BaSr2Mg (P4/mmm), on the lattice of BaSr2Zn
functional: GGA-PBEsol
resistivity from phonons at 300 K (in the basal plane): 51.67 μΩ cm
resistivity from phonons at 300 K (along c): 74.11 μΩ cm
electron-phonon coupling constant λ: 0.456
electrons' mean free path at 300 K: 3.994 nm

NaCaLuF6 (sodium calcium lutetium fluoride) (P3, no. 143)
functional: LDA
electron effective mass: 0.54 m_e

CoNiW2As4 (cobalt nickel tungsten arsenide) (P-3m1, no. 164), lattice fixed to that of CoNiW2P4
functional: GGA-PBEsol
density of states within about 0.2 eV of the Fermi level: 0.292 states/eV per atom

AsSeCl (P2_1/m, no. 11)
functional: HSE06+D3(BJ)
theoretical smallest direct gap: 1.428 eV
hole mass (harmonic mean over directions): 1.052 m_e
shear modulus (Hill average): 12.18 GPa
Young's modulus (Hill average): 31.60 GPa
Poisson's ratio (Hill average): 0.297